At the rev-vdW-DF2 level, the band of the Si-O stretch of OH bonded to Si (mixed with the motion of the slab's own bonds; the lower in wavenumber of 2 such; one mode per cell) at the reacting site before the step Hf-O-H* + SiMe3(NMe2) → Hf-O-SiMe3* + HNMe2 (earlier: HfCl4 binds at O-H and loses Cl as HCl, then H2O replaces the grafted group's Cl with OH, releasing HCl (three times)) on (101) surface of α-cristobalite SiO2 with 4.9 Q³ silanols/nm² (1.6 nm² surface cell) shows an avg. bond length (stretching bonds) of 1.643 Å.